Calculated properties

We ran GGA-PBE on SnSiGe2 (P3m1) (+3.6% uniaxial strain along [1-100], other dimensions held) and found that its mean distance to the nearest neighbour is 2.524 Å, its shortest distance from Ge to its first shell of neighbours is 2.451 Å and its longest distance from Ge to its first shell of neighbours is 2.698 Å.

When TaNbO5 (Pm, no. 6) (ε_[001] = +1%, uniaxial) is calculated with LDA, the volume is 13.3 Å³/atom.

We ran LDA on an atomically thin sheet of Pt3TeS2Se3 (biaxially strained in plane by +1%) and found that its energy relative to the unstrained cell is 1.884 meV/atom and its mean in-plane stress, positive in tension is 0.958 N/m.

When LaYPt4Si4 (Cmmm, no. 65) (ε_[100] = +1%, uniaxial) is calculated with GGA-PBEsol, the volume is 17.9 Å³/atom.

When KS (P6_3/mmc, no. 194) is calculated with GGA-PBE, the calculated band gap is 1.57 eV.

When Pb2RuTaO6 (Fm-3m) (at 4 GPa) is calculated with MACE-MPA-0 (machine-learned potential), the volume is 13.1 Å³/atom.

We ran GGA-PBE on HfTiSe4 (P-4m2, no. 115) (remark: doubtful) and found that its density of states within about 0.2 eV of the Fermi level is 0.109 states/eV per atom.

We ran rVV10 on Pb2SnTiS6 (Pm, no. 6) and found that its density of states within about 0.2 eV of the Fermi level is 0.106 states/eV per atom and its energy relative to the Pmm2 structure is -3.73 meV/atom.

When GeWSe4 (P2/m, no. 10) is calculated with rev-vdW-DF2, the density is 7.049 g/cm³, the mean distance to the nearest neighbour is 2.546 Å, the lattice constant a is 5.811 Å, the lattice constant b is 3.511 Å, the lattice constant c is 6.613 Å and the β of the conventional cell is 91.98 °.

We ran GFN1-xTB (tight binding) on WMoS2Se2 (P-6m2, no. 187) (pressurized to 8 GPa) (remark: without LO-TO splitting) and found that its top optical phonon is 422 cm-1.

We ran PBE+U on ScVBi2O6 (C2/c, no. 15) and found that its largest spin moment on one atom is 1.880 μB.

We ran WC on MgHgF3 (Pm-3m, no. 221) and found that its volume is 12.6 Å³/atom.

When fcc Co (without spin polarization) is calculated with r²SCAN, the density of states within about 0.4 eV of the Fermi level is 2.053 states/eV per atom.

When Li2PbGeTe4 (I-4) is calculated with SevenNet-0+D3(BJ) (machine-learned potential), the volume is 32.8 Å³/atom.

When TaNbC2 (P4/mmm, no. 123) is calculated with GGA-PBEsol, the energy of formation is -0.65 eV/atom.

We ran GGA-PBEsol on PtCoOSe (R3m, no. 160) ((0001) plane strained biaxially by +1.6%) and found that its volume is 13.8 Å³/atom.

We ran LDA on scheelite-type RbTcO4 and found that its calculated smallest direct gap is 3.251 eV.

We ran r²SCAN on Nb3VSe8 (P3m1) and found that its density of states within about 0.4 eV of the Fermi level is 0.525 states/eV per atom, its spin polarisation near the Fermi level is -3.87 % and its largest spin moment on one atom is 1.099 μB.

When Pb2Si4CGe5 (P3m1) (at 3 GPa) is calculated with r²SCAN, the density of states within about 0.4 eV of the Fermi level is 0.315 states/eV per atom.

When TiV2NbO8 (Cmmm, no. 65) (ε_[100] = -0.5%, uniaxial) is calculated with GGA-PBE, the lattice constant a is 6.546 Å, the lattice constant b is 6.613 Å, the lattice constant c is 5.945 Å, the density is 4.783 g/cm³, the mean distance to the nearest neighbour is 1.961 Å and the shortest distance from O to its first shell of neighbours is 1.926 Å.

When Ti2NbN3 (C2/m, no. 12) is calculated with r²SCAN, the density of states within about 0.4 eV of the Fermi level is 0.407 states/eV per atom.

When In3GaP4 (Cmmm, no. 65) is calculated with MACE-MPA-0 (machine-learned potential) (remark: without LO-TO splitting), the top optical phonon is 266 cm-1.

When BaMg2Sb2 (P-3m1, no. 164) is calculated with GW (G₀W₀@PBEsol), the calculated smallest direct gap is 2.088 eV.

We ran MS2 on VAsCl (P3m1, no. 156) and found that its density of states within about 0.2 eV of the Fermi level is 0.476 states/eV per atom, its spin polarisation near the Fermi level is -25.72 % and its largest spin moment on one atom is 0.961 μB.